DFT results

Calculations on Br in place of one Si atom 1.9 Å below the Co/Si-terminated CoSi2(110) surface with r2SCAN+rVV10 on rescaled rev-vdW-DF2 geometries (remark: the same calculation in rev-vdW-DF2 missed its lab check on pure metals; metastable, as the impurity lies over 1 eV lower away from the site) yield a substitutional formation energy E$_f$ (μ_Br from gaseous HBr minus 1/2 H$_2$, μ_Si from bulk solid Si) of 3.80 eV and a segregation energy E$_{seg}$ with respect to the same type of site at a depth of 3.8 Å (negative if this site is favoured) of 0.10 eV. Calculations on H$_2$O* dissociation to OH* + H* on (CH$_3$)$_3$CN/Mo(321) with 3.0 (CH$_3$)$_3$CN species/nm² (1.67 nm² cell) with optB88-vdW//rev-vdW-DF2 (remark: not checked against measurements; the layer rearranges into a lower form than its reference; the layer has a lower arrangement that the search missed; the search may have missed a lower arrangement of the layer) yield a ΔE of reaction with adsorbates at infinite separation of -1.76 eV.